First-principles data

At the r²SCAN on HSE06 geometries level, Hf on the In site next to the F interstitial (Hf_In–F_i) in bixbyite indium(III) oxide [Ia-3, #206] (+1 charge state, spin-1/2, at the In site with 6 O neighbors at an average distance of 2.19 Å, near-C1 symmetry) (remark: a lower, rearranged state exists) shows a spin population summed over all F atoms of 0.08 electrons, a spin population summed over all Hf atoms of -0.01 electrons, a spin population summed over all In atoms of -0.01 electrons and a spin population summed over all O atoms of 0.95 electrons. At the DFT-HSE06 level, F on the N site next to F on the N site (F_N–F_N) in wurtzite gallium nitride (+1 charge state, S = 1/2, symmetry close to C1) (remark: this charge is never the stable one) shows a spin population summed over all F atoms of 0.03 electrons, a spin population summed over all Ga atoms of 0.63 electrons and a spin population summed over all N atoms of 0.34 electrons.